Simulation summary

Calculations on InGa$_3$P$_3$Bi (space group R3m, no. 160) with MACE-MPA-0 (machine-learned potential) (remark: without LO-TO splitting) yield an ω$_{max}$(Γ) of 348 cm-1.